Computed values

compound & space group & functional & result & experimental value \\
\hline
MgCdFe2Ti2(PO4)6 & R3 & r2SCAN+U & mass per unit volume 3.41 g/cc; decomposition energy ΔEd (compound minus competing phases) 6 meV/atom & - \\
LaAuBi2 & P4/nmm & r2SCAN+rVV10 & mass per unit volume 11.32 g/cc; decomposition energy ΔEd (compound minus competing phases) 54 meV/atom; cohesive energy Ec 4.02 eV atom⁻¹; total DOS at the Fermi energy 0.37 per eV per atom & - \\
Zn₂HgAuAs₂Br₂ & Pmma & r2SCAN & mass per unit volume 6.26 g/cc; decomposition energy ΔEd (compound minus competing phases) 141 meV/atom; cohesive energy Ec 2.23 eV atom⁻¹; total DOS at the Fermi energy 0.11 per eV per atom & - \\
InPd₂La₂ & P4/mbm & r2SCAN & mass per unit volume 8.09 g/cc; decomposition energy ΔEd (compound minus competing phases) -27 meV/atom; cohesive energy Ec 4.59 eV atom⁻¹; total DOS at the Fermi energy 0.62 per eV per atom & - \\
CrMoO4 & Cmmm & r2SCAN & mass per unit volume 5.65 g/cc; decomposition energy ΔEd (compound minus competing phases) 17 meV/atom; cohesive energy Ec 5.66 eV atom⁻¹ & - \\
ZrPbTl₂Se₄ & C2/c & r2SCAN+rVV10 & mass per unit volume 7.56 g/cc; decomposition energy ΔEd (compound minus competing phases) -10 meV/atom; cohesive energy Ec 4.04 eV atom⁻¹ & - \\
Ce₂NBr & P6₃/mmc & r2SCAN & mass per unit volume 7.03 g/cc; decomposition energy ΔEd (compound minus competing phases) 3 meV/atom; cohesive energy Ec 5.16 eV atom⁻¹; total DOS at the Fermi energy 0.35 per eV per atom & - \\
Sc₅Ge₄ & Pnma & r2SCAN & mass per unit volume 4.80 g/cc; decomposition energy ΔEd (compound minus competing phases) -6 meV/atom; cohesive energy Ec 4.89 eV atom⁻¹; total DOS at the Fermi energy 0.45 per eV per atom & - \\
CeRbTe₂ & R-3m & r2SCAN+rVV10 & mass per unit volume 5.02 g/cc; decomposition energy ΔEd (compound minus competing phases) -128 meV/atom; cohesive energy Ec 4.21 eV atom⁻¹ & - \\
SnPbS₂ & P2₁/m & r2SCAN+rVV10 & mass per unit volume 6.39 g/cc; decomposition energy ΔEd (compound minus competing phases) 15 meV/atom; cohesive energy Ec 3.76 eV atom⁻¹ & SnPbS2 (teallite, Pnma): density = 6.36 g/cm³ \\
Y2Co2Zn & Immm & r2SCAN & mass per unit volume 6.44 g/cc; decomposition energy ΔEd (compound minus competing phases) 55 meV/atom; cohesive energy Ec 4.01 eV atom⁻¹; total DOS at the Fermi energy 0.56 per eV per atom & - \\
B33 PtHf & Cmcm & r2SCAN & mass per unit volume 16.72 g/cc; decomposition energy ΔEd (compound minus competing phases) -141 meV/atom; cohesive energy Ec 7.28 eV atom⁻¹; total DOS at the Fermi energy 0.40 per eV per atom & - \\